DFT results

Calculations on SnRhF6 (space group R-3) with BEEF-vdW yield a density of states N(E) averaged over approximately EF ± 0.2 eV of 0.340 states/eV per atom.
Calculations on ZrTi3N4 (space group Pm-3m) with DFT (PBEsol) yield a density of states N(E) averaged over approximately EF ± 0.2 eV of 0.428 states/eV per atom.
Calculations on W3Sn (space group Pm-3n) with r²SCAN+SOC yield a density of states N(E) averaged over approximately EF ± 0.2 eV of 0.496 states/eV per atom.
Calculations on LuN2 (space group Fm-3m) (on the lattice of NpN2) with DFT (LDA) yield a density of states N(E) averaged over approximately EF ± 0.2 eV of 1.204 states/eV per atom, an average band velocity magnitude at EF of 3.724 10⁵ m/s, an elastic constant C12 of 309.7 GPa and an elastic constant C44 of 59.54 GPa.
With DFT (r2SCAN), we obtain for In2B2P3As (space group P3m1) (remark: doubtful) a density of states N(E) averaged over approximately EF ± 0.2 eV of 0.267 states/eV per atom.
With DFT (PBEsol), we obtain for InAl3N3As (space group P3m1) a density of states N(E) averaged over approximately EF ± 0.2 eV of 0.139 states/eV per atom.
Calculations on NiPtSi2 (space group Pmc21) with vdW-DF-C09 yield a density of states N(E) averaged over approximately EF ± 0.2 eV of 0.237 states/eV per atom.
Calculations on EuNiSnGe2 (space group I4mm) with DFT (PBEsol) yield a density of states N(E) averaged over approximately EF ± 0.2 eV of 0.695 states/eV per atom, a spin polarisation in the vicinity of the Fermi level of 51.33 % and a largest on-site spin moment of 6.524 μB.
With DFT (LDA), we obtain for tantalum monocarbide (space group P6_3/mmc) (started as NiAs type) a density of states N(E) averaged over approximately EF ± 0.2 eV of 0.416 states/eV per atom, an average band velocity magnitude at EF of 4.725 10⁵ m/s and an energy relative to the rock-salt phase of 379.3 meV per atom.
Calculations on A15 V3Sn (space group Pm-3n) with r²SCAN-L (remark: doubtful: the average over energy may be far from the value at the Fermi level itself, and can even change the other way) yield a density of states N(E) averaged over approximately EF ± 0.2 eV of 1.538 states/eV per atom.
Calculations on Li2CuIn (space group F-43m) with WC yield a density of states N(E) averaged over approximately EF ± 0.2 eV of 0.324 states/eV per atom and an average band velocity magnitude at EF of 9.938 10⁵ m/s.
With DFT (PBEsol), we obtain for Hf2GeAs3 (space group P-4m2) a density of states N(E) averaged over approximately EF ± 0.2 eV of 0.319 states/eV per atom.
With v2-sregTM, we obtain for Ru2NiAl2 (space group I4mm) a density of states N(E) averaged over approximately EF ± 0.2 eV of 1.035 states/eV per atom.
Calculations on Hf6CN2 (space group P-31m) with r²SCAN+SOC yield a density of states N(E) averaged over approximately EF ± 0.2 eV of 0.780 states/eV per atom.
Calculations on Nb2C (space group P-3m1) (+0.75% biaxial strain in the (10-10) plane) with AM05 yield a density of states N(E) averaged over approximately EF ± 0.2 eV of 0.426 states/eV per atom, an average band velocity magnitude at EF of 3.664 10⁵ m/s, a ΔE vs. the undeformed cell of 0.228 meV per atom and a mean biaxial stress (tension positive) of 1.865 GPa.
With DFT (PBEsol), we obtain for marcasite-type rhodium pernitride a density of states N(E) averaged over approximately EF ± 0.2 eV of 0.484 states/eV per atom.